First-principles data

Crystal & System & Theory & Remark & Result \\
\hline
Pca2_1 HfO2 (001) slab in vacuum (8 cation layers) & polar axis c, with 1 × (F⁻ added on the positive face and O replaced by F on the negative face) per 26 Å² cell & r2SCAN+rVV10 & not checked against measurements & deviation of the cation interplanar spacing d_1,2 from its bulk value (planes indexed from the surface with positive polarization charge) -5.4 %; deviation of the cation interplanar spacing d_2,3 from its bulk value (planes indexed from the surface with positive polarization charge) -0.8 %; deviation of the cation interplanar spacing d_3,4 from its bulk value (planes indexed from the surface with positive polarization charge) -0.5 %; deviation of the cation interplanar spacing d_4,5 from its bulk value (planes indexed from the surface with positive polarization charge) -0.2 %; deviation of the cation interplanar spacing d_5,6 from its bulk value (planes indexed from the surface with positive polarization charge) -0.2 %; deviation of the cation interplanar spacing d_6,7 from its bulk value (planes indexed from the surface with positive polarization charge) 0.5 % \\
substrate-free Hf0.5Zr0.5O2 film 6 cation layers thick, cut parallel to the (001) plane of the monoclinic P21/c crystal & Hf and Zr in alternate planes, with 1 HF taken up on each face per 27 Å² cell & r2SCAN+rVV10 & not checked against measurements; sensitive to the arrangement of H & interlayer relaxation between cation layers 1 and 2 relative to the bulk (numbered from the surface with the higher vacuum level) 1.0 %; interlayer relaxation between cation layers 2 and 3 relative to the bulk (numbered from the surface with the higher vacuum level) 0.6 %; interlayer relaxation between cation layers 3 and 4 relative to the bulk (numbered from the surface with the higher vacuum level) 0.7 %; interlayer relaxation between cation layers 4 and 5 relative to the bulk (numbered from the surface with the higher vacuum level) 0.6 %; interlayer relaxation between cation layers 5 and 6 relative to the bulk (numbered from the surface with the higher vacuum level) 1.0 % \\
Pca2_1 ZrO2 (011) slab in vacuum (12 cation layers) & polar axis c, with 1 × (OH⁻ added on the positive face and H⁺ added on the negative face) per 38 Å² cell & r2SCAN+rVV10 & not checked against measurements & deviation of the cation interplanar spacing d_1,2 from its bulk value (planes indexed from the surface with positive polarization charge) -22.5 %; deviation of the cation interplanar spacing d_2,3 from its bulk value (planes indexed from the surface with positive polarization charge) 10.9 %; deviation of the cation interplanar spacing d_3,4 from its bulk value (planes indexed from the surface with positive polarization charge) -3.0 %; deviation of the cation interplanar spacing d_4,5 from its bulk value (planes indexed from the surface with positive polarization charge) 1.8 %; deviation of the cation interplanar spacing d_5,6 from its bulk value (planes indexed from the surface with positive polarization charge) -0.9 %; deviation of the cation interplanar spacing d_6,7 from its bulk value (planes indexed from the surface with positive polarization charge) 0.4 % \\
unsupported (101) slab of rutile SnO2 (space group P42/mnm) containing 6 cation layers & with 1 HCl taken up on each face per 27 Å² cell & r2SCAN+rVV10 & not checked against measurements & surface relaxation of the metal-layer spacing d_1,2 compared with the bulk crystal (first layer outermost, mean of both surfaces) -0.6 %; surface relaxation of the metal-layer spacing d_2,3 compared with the bulk crystal (first layer outermost, mean of both surfaces) 0.2 %; surface relaxation of the metal-layer spacing d_3,4 compared with the bulk crystal (first layer outermost, mean of both surfaces) -0.1 % \\
unsupported (100) slab of rutile GeO2 (space group P42/mnm) containing 5 cation layers & bare & r2SCAN+rVV10 & this method missed its lab check & surface relaxation of the metal-layer spacing d_1,2 compared with the bulk crystal (first layer outermost, mean of both surfaces) 0.0 %; surface relaxation of the metal-layer spacing d_2,3 compared with the bulk crystal (first layer outermost, mean of both surfaces) 0.3 % \\
freestanding anatase (I41/amd) TiO2 (112) slab with 6 cation layers & with 1 H2O taken up on each face per 29 Å² cell & r2SCAN+rVV10 & not checked against measurements & surface relaxation of the metal-layer spacing d_1,2 compared with the bulk crystal (first layer outermost, mean of both surfaces) -1.6 %; surface relaxation of the metal-layer spacing d_2,3 compared with the bulk crystal (first layer outermost, mean of both surfaces) -0.2 %; surface relaxation of the metal-layer spacing d_3,4 compared with the bulk crystal (first layer outermost, mean of both surfaces) -0.5 % \\
free-standing α-Ga2O3(01-12) slab (corundum, R-3c) with 8 cation layers & indexed on a 5.0 × 5.0 × 13.4 Å cell, bare & r2SCAN+rVV10 & this method missed its lab check & surface relaxation of the metal-layer spacing d_1,2 compared with the bulk crystal (first layer outermost, mean of both surfaces) -10.2 %; surface relaxation of the metal-layer spacing d_2,3 compared with the bulk crystal (first layer outermost, mean of both surfaces) 3.2 %; surface relaxation of the metal-layer spacing d_3,4 compared with the bulk crystal (first layer outermost, mean of both surfaces) -1.3 %; surface relaxation of the metal-layer spacing d_4,5 compared with the bulk crystal (first layer outermost, mean of both surfaces) 0.1 % \\
free-standing (110)-cut slab of CaF₂-type CeO2 (Fm-3m) containing 8 cation planes & with 4 HF taken up on each face per 42 Å² cell & r2SCAN+rVV10 & not checked against measurements & surface relaxation of the metal-layer spacing d_1,2 compared with the bulk crystal (first layer outermost, mean of both surfaces) 2.0 %; surface relaxation of the metal-layer spacing d_2,3 compared with the bulk crystal (first layer outermost, mean of both surfaces) -1.2 %; surface relaxation of the metal-layer spacing d_3,4 compared with the bulk crystal (first layer outermost, mean of both surfaces) 0.7 %; surface relaxation of the metal-layer spacing d_4,5 compared with the bulk crystal (first layer outermost, mean of both surfaces) -0.5 % \\
isolated ZnO(11-20) slab of 10 cation planes built from the P6_3mc wurtzite phase & with 2 H2O taken up on each face per 29 Å² cell & r2SCAN+rVV10 & not checked against measurements; sensitive to the arrangement of H & interlayer relaxation between cation layers 1 and 2 relative to the bulk (numbered from the surface with the higher vacuum level) 3.9 %; interlayer relaxation between cation layers 2 and 3 relative to the bulk (numbered from the surface with the higher vacuum level) -1.3 %; interlayer relaxation between cation layers 3 and 4 relative to the bulk (numbered from the surface with the higher vacuum level) 0.6 %; interlayer relaxation between cation layers 4 and 5 relative to the bulk (numbered from the surface with the higher vacuum level) -0.3 %; interlayer relaxation between cation layers 5 and 6 relative to the bulk (numbered from the surface with the higher vacuum level) 0.2 %; interlayer relaxation between cation layers 6 and 7 relative to the bulk (numbered from the surface with the higher vacuum level) -0.4 % \\
isolated AlN(10-10) slab of 3 cation planes built from the P6_3mc wurtzite phase & bare & r2SCAN+rVV10 & this method missed its lab check; it may have no barrier to the lower form; only metastable & surface relaxation of the metal-layer spacing d_1,2 compared with the bulk crystal (first layer outermost, mean of both surfaces) -3.2 % \\
a free-standing (11-20) film of 6 cation layers cut from α (corundum, R-3c) Al2O3 & indexed on a 4.8 × 4.8 × 13.0 Å cell, with 2 H2O taken up on each face per 36 Å² cell & r2SCAN+rVV10 & not checked against measurements & surface relaxation of the metal-layer spacing d_1,2 compared with the bulk crystal (first layer outermost, mean of both surfaces) 0.7 %; surface relaxation of the metal-layer spacing d_2,3 compared with the bulk crystal (first layer outermost, mean of both surfaces) 0.0 %; surface relaxation of the metal-layer spacing d_3,4 compared with the bulk crystal (first layer outermost, mean of both surfaces) 0.0 % \\
a free-standing (210) film of 16 cation layers cut from rock salt (Fm-3m) MgO & 2×1 cell, with 2 HF taken up on each face per 39 Å² cell & r2SCAN+rVV10 & not checked against measurements & surface relaxation of the metal-layer spacing d_1,2 compared with the bulk crystal (first layer outermost, mean of both surfaces) -23.1 %; surface relaxation of the metal-layer spacing d_2,3 compared with the bulk crystal (first layer outermost, mean of both surfaces) 13.9 %; surface relaxation of the metal-layer spacing d_3,4 compared with the bulk crystal (first layer outermost, mean of both surfaces) -1.3 %; surface relaxation of the metal-layer spacing d_4,5 compared with the bulk crystal (first layer outermost, mean of both surfaces) -1.1 %; surface relaxation of the metal-layer spacing d_5,6 compared with the bulk crystal (first layer outermost, mean of both surfaces) 0.0 %; surface relaxation of the metal-layer spacing d_6,7 compared with the bulk crystal (first layer outermost, mean of both surfaces) 0.9 % \\
free-standing (10-10) film of 4 cation layers cut from hexagonal (P-3m1) La2O3 & indexed on a 3.9 × 3.9 × 6.1 Å cell, bare & r2SCAN+rVV10 & this method missed its lab check; it may have no barrier to the lower form; only metastable & interlayer relaxation between cation layers 1 and 2 relative to the bulk (numbered from the surface with the higher vacuum level) -1.6 %; interlayer relaxation between cation layers 2 and 3 relative to the bulk (numbered from the surface with the higher vacuum level) 2.1 %; interlayer relaxation between cation layers 3 and 4 relative to the bulk (numbered from the surface with the higher vacuum level) -1.6 % \\